Relaxed structures from a DFT study of these cases:
- an O vacancy with added 2 H near the interface of amorphous HfO2 on amorphous InGa3Zn2O8
- an O vacancy near the interface of amorphous HfO2 on amorphous InGa3Zn2O8

They can include metastable forms and reference structures, such as a clean host or a free molecule. Learned potentials proposed many of the starting structures, and made any amorphous part.

A periodic cell (Ga30H2Hf40In10O159Zn20, charge +4), relaxed in r2SCAN:
261
Lattice="11 0 0 0 11 0 0 0 25.96" pbc="T T T"
O 6.366 8.381 0.005
Ga 0.904 4.901 0.205
O 0.665 1.435 0.426
Ga 1.899 9.382 0.538
O 4.436 10.947 0.642
O 4.601 5.731 0.749
O 0.589 8.111 0.843
Zn 4.929 1.847 0.939
O 3.521 8.459 0.909
In 9.717 2.442 0.999
O 10.353 5.864 0.964
O 7.776 9.954 1.341
O 1.935 5.641 1.626
O 7.291 5.867 1.73
Zn 7.378 0.839 1.769
Zn 7.204 7.969 1.771
In 9.88 9.832 1.821
O 1.137 10.415 1.901
Zn 5.827 4.563 2.039
Ga 1.506 1.362 2.12
O 3.294 1.998 2.057
Ga 4.642 9.781 2.095
O 6.313 2.627 2.169
Zn 2.813 3.886 2.225
Ga 0.599 6.849 2.288
O 9.159 7.794 2.328
O 9.453 0.881 2.434
In 3.587 6.826 2.441
O 0.941 3.206 2.506
O 9.009 3.712 2.489
Ga 9.027 5.583 2.532
O 5.412 8.116 2.814
O 5.892 0.074 3.013
O 1.809 7.887 3.238
O 4.239 4.788 3.282
O 3.459 10.198 3.453
Zn 4.189 1.069 3.616
Zn 7.691 2.917 3.615
O 10.722 5.832 3.572
Ga 1.598 9.732 3.662
O 1.262 0.8 4.002
Ga 0.469 4.194 4.002
O 10.431 9.662 3.987
O 8.309 6.027 4.305
In 10.195 0.828 4.46
In 9.2 7.938 4.469
Ga 6.872 10.669 4.492
O 3.838 6.949 4.689
Ga 5.688 7.855 4.668
O 7.274 8.917 4.717
O 8.143 1.022 4.885
O 10.384 3.02 4.957
Ga 3.723 5.048 5.055
O 3.775 2.067 5.155
O 6.887 3.534 5.214
O 1.895 4.749 5.152
O 1.817 9.493 5.546
Ga 7.433 5.206 5.666
O 6.129 6.479 5.788
Ga 2.99 8.148 5.799
In 2.068 1.149 5.915
O 6.008 0.319 5.999
Zn 5.249 2.812 6.085
O 4.759 8.752 6.318
O 9.884 7.86 6.442
O 10.93 0.266 6.543
Zn 0.175 9.275 6.592
Ga 7.597 1.291 6.681
Ga 10.545 3.362 6.736
O 4.368 4.493 6.703
Zn 1.721 5.38 7.037
Ga 4.901 10.419 7.118
O 1.143 2.55 7.156
O 10.836 5.066 7.305
O 2.351 7.268 7.275
O 3.225 0.117 7.368
O 8.136 5.314 7.421
Zn 5.829 7.3 7.436
O 9.171 2.36 7.525
Ga 9.63 6.432 7.54
O 6.428 2.349 7.644
O 8.421 10.84 7.645
Ga 10.047 0.712 8.111
O 0.735 9.465 8.537
Ga 4.347 4.463 8.598
O 7.093 7.993 8.687
Zn 1.96 2.75 8.788
In 7.785 3.558 8.802
O 2.497 4.886 8.807
Ga 7.516 9.771 8.783
Ga 2.288 10.441 8.785
O 5.78 10.545 8.767
O 4.686 6.562 8.885
Ga 3.098 7.439 8.956
Zn 5.477 1.498 9.213
O 3.924 2.687 9.175
O 10.072 7.115 9.269
O 6.026 4.474 9.526
O 3.472 9.222 9.54
O 1.911 0.793 9.89
O 10.09 0.857 9.917
Ga 0.44 8.234 9.861
H 6.208 8.553 9.876
O 7.328 1.891 10.213
O 9.108 4.249 10.244
O 1.83 7.027 10.198
In 6.271 6.358 10.285
O 1.13 3.268 10.504
O 8.351 9.886 10.504
Ga 1.786 5.109 10.592
Ga 9.601 5.961 10.636
O 5.978 8.661 10.85
Ga 4.563 9.984 10.898
Ga 8.498 0.701 11.048
O 4.671 0.854 11.104
Zn 0.545 0.206 11.186
In 2.94 2.159 11.224
O 8.107 6.797 11.286
O 0.472 9.22 11.444
O 3.277 4.324 11.514
O 0.136 5.507 11.549
In 10.379 3.324 11.697
Ga 7.81 8.616 11.705
Zn 6.166 2.093 11.801
O 9.845 1.323 12.324
O 5.69 6.249 12.317
O 7.226 0.625 12.599
O 4.146 9.359 12.558
O 1.893 0.924 12.677
Ga 4.494 4.887 12.697
O 5.865 3.594 12.917
Ga 0.907 8.194 12.915
Zn 7.395 5.188 13.07
O 1.998 6.642 13.066
H 9.517 1.401 13.238
O 9.223 4.454 13.275
Zn 5.5 8.104 13.286
O 0.781 3.488 13.355
O 10.328 7.377 13.406
O 7.432 8.516 13.434
Zn 3.025 10.395 13.611
Hf 0.267 5.449 13.745
O 1.828 8.8 14.407
Hf 6.677 0.693 14.514
Hf 1.1 1.735 14.453
O 4.163 5.07 14.5
Zn 8.869 7.644 14.597
Hf 3.053 6.911 14.867
O 4.885 7.735 15.045
O 4.928 1.771 15.079
O 10.125 2.278 15.059
O 7.166 5.03 15.051
O 7.467 2.428 15.205
Hf 5.6 3.685 15.195
O 0.119 10.976 15.188
O 2.622 0.145 15.293
O 1.569 5.607 15.338
O 5.441 10.3 15.347
O 10.059 5.68 15.45
O 8.115 10.658 15.353
Hf 8.921 3.971 15.52
O 2.115 2.722 15.744
Hf 9.496 0.709 16.181
O 7.916 7.735 16.225
Hf 1.188 9.584 16.288
Hf 6.129 8.719 16.477
Hf 4.19 0.404 16.612
O 2.533 7.785 16.675
O 10.793 8.007 16.669
Hf 0.493 6.077 16.989
O 10.955 3.92 17.081
O 5.452 4.024 17.126
O 8.347 4.344 17.434
Hf 1.799 3.145 17.597
O 5.4 7.187 17.632
O 10.266 10.325 17.551
O 5.87 1.139 17.662
O 2.361 10.372 17.72
O 4.815 9.717 17.805
O 9.282 1.765 17.905
Hf 6.763 5.645 17.913
Hf 9.066 8.463 17.856
O 3.441 1.917 18.027
O 2.14 5.095 17.997
O 7.426 9.663 17.962
Hf 3.565 8.093 18.48
O 0.876 1.661 18.634
Hf 5.28 2.818 18.844
Hf 9.869 3.627 18.805
O 10.638 5.788 18.845
O 8.139 6.867 18.761
O 1.584 7.674 19.098
Hf 6.482 0.007 19.318
Hf 10.132 0.461 19.287
Hf 2.654 0.482 19.498
O 6.019 4.806 19.491
O 10.059 8.428 19.62
O 3.758 6.497 19.722
O 6.938 2.12 19.815
Hf 1.705 5.741 19.943
O 4.644 0.944 20.055
O 0.748 3.889 20.09
O 8.701 4.548 20.117
O 3.292 9.494 20.084
O 0.794 10.733 20.223
O 8.405 10.834 20.163
O 4.177 3.44 20.449
O 9.818 2.151 20.474
Hf 9.407 6.476 20.458
Hf 0.863 8.765 20.673
O 6.163 9.77 20.971
O 2.325 1.679 21.177
Hf 4.699 5.33 21.217
Hf 7.632 3.279 21.348
O 0.351 6.757 21.319
O 8.058 7.691 21.356
Hf 0.531 2.433 21.533
O 2.601 5.551 21.751
Hf 4.38 9.053 21.883
Hf 8.12 9.636 21.861
Hf 4.22 2.041 22.043
O 6.609 4.898 22.01
O 5.294 7.185 22.041
O 10.273 9.473 21.995
O 2.315 8.403 22.146
O 9.095 5.609 22.387
O 6.238 2.157 22.503
O 4.19 10.979 22.52
O 4.243 4.004 22.918
Hf 7.244 6.663 22.949
O 8.72 2.843 22.99
O 0.512 3.581 23.117
Hf 1.672 6.739 23.126
O 0.422 1.009 23.24
O 7.263 8.696 23.534
O 8.697 10.796 23.513
Hf 10.694 10.204 23.787
Hf 9.648 4.452 23.935
O 3.213 1.765 24.046
O 0.387 8.241 23.996
O 4.313 8.943 24.024
Hf 7.156 2.183 24.403
O 3.165 6.359 24.417
O 0.348 5.826 24.529
O 5.858 5.957 24.49
O 6.108 0.322 24.635
Hf 3.968 10.889 24.56
Hf 1.306 2.222 24.669
O 8.595 6.467 24.68
Hf 4.2 4.488 24.814
O 1.955 10.366 24.962
O 8.102 3.877 25.171
Hf 7.533 9.986 25.179
O 5.494 3.011 25.394
Hf 10.24 7.397 25.42
Hf 4.707 7.478 25.354
O 10.736 3.535 25.519
O 9.644 9.435 25.512
O 2.391 3.845 25.567
Zn 7.27 5.481 25.829
O 8.228 1.224 25.885

A periodic cell (Ga30Hf40In10O159Zn20, charge +2), relaxed in r2SCAN:
259
Lattice="11 0 0 0 11 0 0 0 25.96" pbc="T T T"
O 6.377 8.358 0.006
Ga 0.911 4.892 0.208
O 0.658 1.423 0.439
Ga 1.895 9.361 0.542
O 4.447 10.938 0.643
O 4.6 5.729 0.751
O 0.629 8.05 0.823
Zn 4.91 1.844 0.949
O 3.524 8.449 0.908
In 9.708 2.43 1.012
O 10.345 5.84 0.971
O 7.751 9.948 1.352
O 1.93 5.61 1.644
O 7.285 5.849 1.729
Zn 7.355 0.83 1.79
Zn 7.197 7.952 1.781
In 9.853 9.831 1.838
O 1.101 10.386 1.892
Ga 1.483 1.344 2.141
O 3.276 1.978 2.07
Zn 5.821 4.549 2.058
Ga 4.637 9.771 2.1
O 6.302 2.607 2.166
Zn 2.793 3.863 2.287
Ga 0.585 6.818 2.297
O 9.158 7.782 2.318
In 3.574 6.813 2.442
O 9.421 0.876 2.459
O 0.922 3.185 2.536
O 8.978 3.683 2.503
Ga 9.014 5.551 2.545
O 5.402 8.104 2.81
O 5.868 0.059 3.045
O 1.784 7.87 3.241
O 4.236 4.778 3.293
O 3.423 10.18 3.426
Zn 4.155 1.04 3.644
Zn 7.669 2.879 3.643
O 10.707 5.799 3.578
Ga 1.56 9.716 3.662
O 1.231 0.774 4.006
Ga 0.458 4.166 4.047
O 10.413 9.64 3.973
O 8.281 6.012 4.293
In 10.156 0.809 4.491
In 9.189 7.915 4.474
Ga 6.833 10.651 4.539
O 3.818 6.947 4.676
Ga 5.671 7.84 4.668
O 7.259 8.896 4.704
O 8.1 0.992 4.941
O 10.366 2.994 4.987
O 1.905 4.733 5.148
Ga 3.739 5.048 5.08
O 3.737 2.017 5.186
O 6.791 3.535 5.174
O 1.815 9.502 5.541
Ga 7.406 5.172 5.655
O 6.097 6.446 5.765
Ga 2.975 8.14 5.801
In 2.035 1.081 5.949
O 5.957 0.275 6.049
Zn 5.209 2.773 6.132
O 4.743 8.733 6.316
O 9.916 7.799 6.414
O 10.855 0.2 6.509
Zn 0.192 9.217 6.622
O 4.357 4.473 6.718
Ga 7.549 1.192 6.776
Ga 10.502 3.305 6.789
Zn 1.698 5.344 7.045
O 1.114 2.488 7.186
O 2.286 7.257 7.242
Ga 4.87 10.369 7.195
O 10.814 5.027 7.294
O 3.199 0.088 7.421
O 8.142 5.242 7.376
Zn 5.862 7.298 7.42
O 9.107 2.294 7.516
Ga 9.596 6.402 7.547
O 6.392 2.317 7.682
O 8.307 10.73 7.744
Ga 9.958 0.603 8.08
O 0.744 9.459 8.533
Ga 4.368 4.504 8.639
O 7.248 7.853 8.597
Zn 1.958 2.733 8.816
O 2.494 4.884 8.794
O 4.647 6.595 8.816
O 5.742 10.478 8.844
In 7.742 3.547 8.854
Ga 3.051 7.436 8.924
Ga 2.279 10.441 8.881
Ga 7.438 9.629 8.993
O 3.946 2.711 9.195
Zn 5.477 1.472 9.265
O 10.071 7.098 9.254
O 6.057 4.615 9.53
O 3.48 9.187 9.521
O 10.099 0.825 9.829
Ga 0.409 8.245 9.867
O 1.924 0.805 9.966
O 9.164 4.232 10.194
In 6.275 6.614 10.215
O 1.794 7.022 10.171
O 7.384 1.871 10.265
O 1.133 3.273 10.517
Ga 1.764 5.104 10.584
Ga 9.597 5.944 10.627
O 8.452 9.865 10.605
Ga 4.686 9.913 10.842
O 6.105 8.679 11.002
Ga 8.637 0.717 11.138
O 4.698 0.808 11.075
Zn 0.478 0.307 11.226
In 3.004 2.181 11.248
O 8.151 6.797 11.331
O 0.526 9.262 11.418
O 3.264 4.358 11.484
O 0.13 5.524 11.546
In 10.341 3.284 11.7
Zn 6.194 2.023 11.809
Ga 7.829 8.641 11.819
O 10.044 1.299 12.299
O 5.674 6.251 12.257
O 4.053 9.354 12.489
O 7.252 0.554 12.618
Ga 4.533 4.872 12.635
O 2.015 1.002 12.764
Ga 0.971 8.228 12.864
O 5.581 3.368 12.959
O 2.022 6.653 13.033
Zn 7.531 5.882 13.165
Zn 5.434 8.123 13.165
O 0.756 3.565 13.337
O 9.238 4.625 13.308
O 10.386 7.45 13.41
O 7.492 8.165 13.531
Zn 3.043 10.45 13.581
Hf 0.258 5.514 13.719
Hf 0.965 1.826 14.342
O 1.828 8.78 14.403
Hf 6.729 0.744 14.515
O 4.16 5.118 14.454
Hf 3.064 6.918 14.823
Zn 9.089 7.651 14.791
O 7.105 5.114 14.965
O 4.878 7.79 14.992
O 10.099 2.398 15.136
Hf 5.581 3.718 15.118
O 0.165 0.05 15.233
O 4.947 1.768 15.16
O 7.441 2.518 15.167
O 1.58 5.612 15.325
O 5.535 10.326 15.331
Hf 8.865 4.062 15.391
O 8.161 10.709 15.363
O 2.73 10.92 15.387
O 10.079 5.756 15.485
O 2.091 2.604 15.695
Hf 9.532 0.772 16.184
O 7.925 7.718 16.298
Hf 1.248 9.613 16.262
Hf 6.131 8.706 16.429
Hf 4.252 0.421 16.589
O 10.766 8.052 16.65
O 2.498 7.737 16.681
Hf 0.56 6.141 16.986
O 0.034 3.979 17.109
O 5.484 4.025 17.097
O 8.381 4.402 17.373
Hf 1.834 3.143 17.532
O 5.388 7.181 17.596
O 10.226 10.365 17.587
O 5.934 1.14 17.708
O 4.8 9.699 17.747
O 2.308 10.312 17.819
O 9.302 1.806 17.931
Hf 6.787 5.67 17.882
Hf 9.059 8.504 17.891
O 3.475 1.908 18.017
O 2.199 5.079 18.019
O 7.404 9.67 17.99
Hf 3.567 8.113 18.454
O 0.912 1.71 18.655
Hf 5.315 2.838 18.816
Hf 9.887 3.668 18.756
O 10.667 5.825 18.839
O 8.137 6.889 18.801
O 1.592 7.677 19.105
Hf 6.519 0.03 19.345
Hf 10.152 0.499 19.299
Hf 2.672 0.491 19.494
O 6.019 4.838 19.461
O 10.074 8.438 19.645
O 3.781 6.536 19.737
O 6.96 2.147 19.839
Hf 1.727 5.747 19.939
O 4.665 0.944 20.069
O 8.697 4.563 20.077
O 3.321 9.496 20.101
O 0.727 3.939 20.152
O 8.437 10.847 20.191
O 0.805 10.765 20.256
O 4.21 3.442 20.439
Hf 9.428 6.47 20.448
O 9.818 2.187 20.497
Hf 0.878 8.783 20.67
O 6.194 9.77 20.999
O 2.347 1.698 21.187
Hf 4.722 5.335 21.189
O 0.367 6.771 21.332
Hf 7.693 3.284 21.351
O 8.102 7.684 21.39
Hf 0.55 2.454 21.528
O 2.624 5.558 21.751
Hf 4.399 9.051 21.878
Hf 8.146 9.63 21.878
Hf 4.248 2.04 22.027
O 6.626 4.894 21.993
O 5.322 7.183 22.05
O 10.297 9.48 22.015
O 2.323 8.412 22.16
O 9.106 5.555 22.374
O 6.267 2.16 22.508
O 4.204 10.976 22.525
O 4.258 3.997 22.912
Hf 7.256 6.647 22.947
O 8.738 2.821 23.022
O 0.524 3.57 23.142
Hf 1.677 6.741 23.117
O 0.433 1.002 23.256
O 8.712 10.786 23.537
O 7.285 8.684 23.55
Hf 10.71 10.2 23.806
Hf 9.658 4.44 23.95
O 0.386 8.232 24.008
O 4.322 8.936 24.029
O 3.221 1.756 24.06
Hf 7.161 2.174 24.41
O 3.172 6.352 24.414
O 0.356 5.819 24.536
O 5.865 5.942 24.491
O 6.114 0.31 24.633
Hf 3.974 10.882 24.561
Hf 1.312 2.21 24.678
O 8.608 6.438 24.672
Hf 4.201 4.476 24.805
O 1.957 10.354 24.971
O 8.107 3.862 25.191
Hf 7.535 9.977 25.189
O 5.493 3.002 25.397
Hf 10.243 7.386 25.432
Hf 4.71 7.465 25.355
O 10.74 3.523 25.537
O 9.652 9.424 25.542
O 2.393 3.84 25.56
Zn 7.268 5.468 25.831
O 8.225 1.207 25.897

A periodic cell (Ga30Hf40In10O159Zn20, charge +2), relaxed in HSE06:
259
Lattice="11 0 0 0 11 0 0 0 25.96" pbc="T T T"
O 6.377 8.36 -0.001
Ga 0.909 4.901 0.186
O 0.656 1.438 0.446
Ga 1.889 9.363 0.545
O 4.454 10.943 0.636
O 4.594 5.744 0.746
O 0.623 8.055 0.814
Zn 4.904 1.854 0.946
O 3.52 8.457 0.901
In 9.713 2.429 1.009
O 10.343 5.853 0.954
O 7.763 9.951 1.332
O 1.924 5.613 1.622
O 7.289 5.846 1.722
Zn 7.358 0.829 1.77
Zn 7.194 7.952 1.773
In 9.846 9.832 1.835
O 1.089 10.389 1.889
Ga 1.48 1.346 2.144
O 3.269 1.978 2.066
Zn 5.815 4.558 2.058
Ga 4.631 9.778 2.09
O 6.303 2.612 2.158
Zn 2.784 3.867 2.274
Ga 0.584 6.817 2.278
O 9.153 7.79 2.32
In 3.564 6.819 2.425
O 9.422 0.877 2.454
O 8.986 3.688 2.486
Ga 9.017 5.556 2.538
O 0.932 3.18 2.551
O 5.389 8.11 2.803
O 5.867 0.059 3.031
O 1.787 7.87 3.209
O 4.217 4.793 3.282
O 3.415 10.186 3.408
Zn 4.145 1.04 3.634
Zn 7.674 2.884 3.628
O 10.712 5.793 3.554
Ga 1.559 9.712 3.648
O 1.225 0.768 4.01
Ga 0.452 4.168 4.043
O 10.395 9.644 3.958
O 8.299 6.021 4.289
In 10.153 0.801 4.48
In 9.171 7.931 4.464
Ga 6.83 10.662 4.524
O 3.81 6.956 4.666
Ga 5.66 7.855 4.656
O 7.248 8.908 4.683
O 8.099 0.995 4.93
O 10.376 2.986 4.982
O 6.787 3.562 5.146
O 1.895 4.735 5.149
Ga 3.719 5.068 5.064
O 3.734 2.001 5.19
O 1.799 9.477 5.517
Ga 7.403 5.191 5.638
O 6.102 6.469 5.747
Ga 2.973 8.142 5.796
In 2.024 1.1 5.939
O 5.949 0.287 6.023
Zn 5.208 2.801 6.106
O 4.735 8.749 6.293
O 9.912 7.796 6.392
O 10.835 0.195 6.495
Zn 0.188 9.219 6.615
O 4.346 4.492 6.698
Ga 7.534 1.202 6.756
Ga 10.5 3.299 6.778
Zn 1.691 5.362 7.045
O 1.094 2.463 7.195
O 2.3 7.263 7.241
Ga 4.854 10.39 7.161
O 10.811 5.021 7.278
O 3.17 0.073 7.397
O 8.146 5.249 7.353
Zn 5.843 7.305 7.407
O 9.096 2.303 7.502
Ga 9.602 6.399 7.522
O 6.39 2.333 7.658
O 8.282 10.742 7.72
Ga 9.929 0.612 8.048
O 0.758 9.443 8.525
Ga 4.36 4.508 8.62
O 7.209 7.875 8.595
Zn 1.958 2.754 8.81
In 7.727 3.561 8.835
O 2.488 4.875 8.79
O 4.631 6.606 8.809
O 5.721 10.499 8.802
Ga 3.049 7.459 8.926
Ga 2.272 10.447 8.876
Ga 7.405 9.649 8.967
Zn 5.47 1.477 9.247
O 3.941 2.719 9.189
O 10.069 7.092 9.232
O 6.052 4.641 9.491
O 3.466 9.203 9.541
O 10.073 0.797 9.796
Ga 0.406 8.234 9.853
O 1.916 0.796 9.978
O 7.364 1.895 10.243
O 9.148 4.234 10.178
In 6.248 6.63 10.2
O 1.79 7.015 10.155
O 1.125 3.275 10.514
Ga 1.761 5.101 10.582
Ga 9.579 5.946 10.602
O 8.401 9.883 10.584
Ga 4.653 9.926 10.874
O 6.066 8.688 10.998
Ga 8.616 0.734 11.104
O 4.682 0.821 11.066
Zn 0.44 0.295 11.191
In 2.982 2.172 11.246
O 8.13 6.806 11.287
O 0.504 9.249 11.403
O 3.246 4.343 11.492
O 0.112 5.535 11.523
In 10.331 3.307 11.681
Zn 6.176 2.039 11.796
Ga 7.799 8.64 11.78
O 10.036 1.325 12.249
O 5.654 6.257 12.234
O 4.048 9.385 12.523
O 7.258 0.583 12.59
Ga 4.519 4.879 12.628
O 2.034 1.022 12.803
Ga 0.953 8.24 12.861
O 5.586 3.396 12.951
O 1.998 6.667 13.024
Zn 7.512 5.886 13.139
Zn 5.428 8.134 13.169
O 0.732 3.594 13.313
O 9.22 4.649 13.29
O 10.371 7.465 13.406
O 7.487 8.163 13.493
Zn 3.014 10.454 13.638
Hf 0.234 5.54 13.704
Hf 0.945 1.877 14.322
O 4.155 5.134 14.442
O 1.802 8.786 14.397
Hf 6.783 0.76 14.491
Hf 3.043 6.927 14.816
Zn 9.068 7.694 14.773
O 7.092 5.136 14.964
O 4.852 7.809 14.995
O 4.98 1.767 15.12
O 10.084 2.416 15.125
O 7.431 2.553 15.136
Hf 5.585 3.734 15.103
O 0.23 0.094 15.265
O 1.566 5.616 15.304
O 5.62 10.34 15.331
O 8.239 10.751 15.314
Hf 8.848 4.082 15.378
O 10.079 5.748 15.477
O 2.792 10.815 15.493
O 2.103 2.584 15.683
Hf 9.583 0.783 16.193
O 7.92 7.752 16.286
Hf 1.245 9.59 16.297
Hf 6.11 8.695 16.443
Hf 4.335 0.453 16.557
O 2.471 7.71 16.679
O 10.752 8.033 16.664
Hf 0.556 6.119 16.977
O 0.047 3.96 17.113
O 5.488 4.013 17.092
O 8.383 4.4 17.363
Hf 1.843 3.12 17.526
O 5.386 7.172 17.609
O 10.219 10.352 17.59
O 5.968 1.145 17.723
O 4.766 9.703 17.712
O 9.326 1.801 17.939
Hf 6.777 5.654 17.886
Hf 9.047 8.503 17.891
O 2.226 10.176 17.925
O 3.486 1.872 17.999
O 2.193 5.057 18.011
O 7.385 9.663 17.998
Hf 3.54 8.126 18.456
O 0.942 1.667 18.636
Hf 5.319 2.828 18.826
Hf 9.895 3.664 18.758
O 10.675 5.808 18.843
O 8.141 6.877 18.788
O 1.591 7.658 19.127
Hf 10.17 0.49 19.303
Hf 6.536 0.036 19.364
Hf 2.678 0.46 19.486
O 6.02 4.816 19.461
O 10.065 8.427 19.646
O 3.769 6.518 19.724
O 6.963 2.147 19.856
Hf 1.725 5.734 19.93
O 4.676 0.946 20.062
O 0.737 3.913 20.137
O 8.7 4.553 20.07
O 3.37 9.486 20.111
O 8.451 10.838 20.191
O 0.807 10.764 20.289
O 4.206 3.439 20.435
Hf 9.425 6.462 20.44
O 9.848 2.172 20.485
Hf 0.859 8.771 20.672
O 6.211 9.78 21.012
O 2.358 1.68 21.177
Hf 4.704 5.335 21.183
O 0.36 6.762 21.334
Hf 7.676 3.308 21.359
O 8.104 7.677 21.389
Hf 0.565 2.436 21.524
O 2.616 5.557 21.746
Hf 4.412 9.055 21.882
Hf 8.156 9.621 21.879
Hf 4.247 2.036 22.023
O 6.604 4.904 21.99
O 5.317 7.184 22.04
O 10.297 9.467 22.022
O 2.321 8.411 22.146
O 9.08 5.535 22.361
O 6.261 2.177 22.515
O 4.215 10.979 22.53
O 4.243 3.993 22.905
Hf 7.246 6.648 22.938
O 8.726 2.823 23.013
O 0.515 3.553 23.138
Hf 1.681 6.75 23.107
O 0.436 0.998 23.263
O 7.284 8.683 23.542
O 8.72 10.771 23.537
Hf 10.717 10.197 23.806
Hf 9.658 4.435 23.937
O 0.4 8.236 24.009
O 4.317 8.94 24.029
O 3.213 1.752 24.058
Hf 7.153 2.186 24.409
O 3.175 6.356 24.408
O 0.353 5.82 24.518
O 5.86 5.949 24.488
O 6.123 0.316 24.637
Hf 3.975 10.885 24.56
Hf 1.309 2.215 24.679
O 8.615 6.445 24.652
Hf 4.197 4.487 24.79
O 1.962 10.361 24.981
O 8.101 3.875 25.166
Hf 7.54 9.975 25.177
O 5.484 3.015 25.394
Hf 10.247 7.386 25.419
Hf 4.708 7.47 25.355
O 10.736 3.529 25.537
O 2.39 3.846 25.546
O 9.657 9.42 25.535
Zn 7.28 5.483 25.818
O 8.231 1.231 25.894
